DFT results

| Compound | Case | Theory | Remark | Result |
|---|---|---|---|---|
| interstitial S atom beneath the IrSi(011) surface with Si termination | cell axes with b < a < c, 1.3 S/nm², most stable site 2.15–4.3 Å below the surface | BEEF-vdW on rescaled rev-vdW-DF2 geometries | the same calculation in rev-vdW-DF2 missed its lab check on pure metals; a whole plane shifted sideways, so it may depend on the slab's size | ΔE_abs of S vs. gas-phase H2S − H2 (negative = exothermic) 2.79 eV; energy with respect to surface-adsorbed S 3.84 eV |
| gallium phosphide (GaP) | N_P–H_i, charge 0, spin 1/2, about C3v symmetry, nucleus: P with 4 Ga at 2.36 Å, 9.97 Å from the atom with the most spin, mean of 3 alike | HSE06 | the isotropic part lacks core polarization | isotropic ³¹P hyperfine coupling constant 5.04 MHz; dipolar ³¹P hyperfine coupling T (A∥ = A_iso + 2T) 0.14 MHz |
| bare w-ZnO(10-10) | surface Zn atom (bonded to 3 O, and to N of the adsorbate; 0.1 Å above the adsorbate-free surface's top heavy atom; one of 2 alike) beside the adsorbed product of the step Zr(NMe2)4 → Zr(NMe2)3* + NMe2*, adsorbed at a surface density of 0.75 × 10¹⁴ per cm² | PBEsol ΔSCF on r²SCAN+rVV10 geometries | its lab check passed, but had no case like this; the product may have lower forms | Zn 2p3/2 relative binding energy (substrate line set to zero) -0.02 eV |
| P solute atom at the [1-10]-axis Σ11 symmetric tilt CSL boundary on the (332) plane of fcc Cu | one segregated atom for every 1.20 nm² of boundary | RPBE | the same calculation in r2SCAN missed its lab check | segregation energy at the most stable site, relative to a substitutional site in bulk Cu (negative = favorable segregation) -0.51 eV |
| germanium (Ge) | C_Ge–N_Ge, μ_tot(q = -2) = 1 μB, μ_tot(q = -3) = 0 μB | HISS | it has rearranged away from the named sites; one charge is never the lowest (negative U); such barriers missed their lab check, and real ones can be far lower | height of the crossing point above the initial-state minimum in the configuration coordinate diagram, electron capture at q = -2 0.01 eV; activation barrier for capture of an electron at charge -2, Marcus model 0.02 eV; Marcus barrier height for hole trapping at the defect with charge -3 0.89 eV |
| a-In–Ga–Zn–O with cation ratio In:Ga:Zn = 10:1:1 | O atom (bonded to 3 In; 3.01 Å from the defect) at interstitial H (charge -1; as a hydroxyl; nearest metals In at 2.7 Å, In at 2.8 Å, In at 2.8 Å, In at 3.0 Å and In at 3.0 Å) | r2SCAN | not checked against measurements; a learned potential made the glass; metals trap two of the electrons, and in HSE06 such forms are almost never as stable as charge +1; includes a lasting rearrangement of the glass; without the cell's charged background, about 0.2 eV higher per unit of positive charge; with the core hole its sign may differ | O 1s XPS binding energy shift (initial-state approximation) referenced to the mean of all O sites in the defect-free film -0.49 eV; initial-state O 1s core-level shift (CLS) from the same atom's binding energy in the pristine structure -0.20 eV |
| single P adatom on the adsorbate-free W-terminated WC(0001) face | - | RPBE | not checked against measurements | adsorption energy referenced to the isolated gas-phase atom (negative if bound) -5.183 eV |
| F-covered Si0.5Ge0.5(100) surface (2×1, 1 F on each dimer atom) | etch step F2(g) → F (on a further Ge and a further Ge) + F (on the site's neighbour Ge), with the surface's Ge-Ge parted (the first reaction of F2 near the Si-Ge back bond of (*Ge)(*GeF)(*Si)SiF), near the site: one Ge that starts bonded to Si at 2.39, Ge at 2.44, Ge at 2.44 and Ge at 2.45 Å, 1.22 nm² cell | RPBE//r²SCAN+rVV10 | not checked against measurements; one random arrangement of the alloy | initial-state adsorption energy E_ad (negative for binding) 0.16 eV; energy of reaction (infinitely separated reactants to product) -3.94 eV |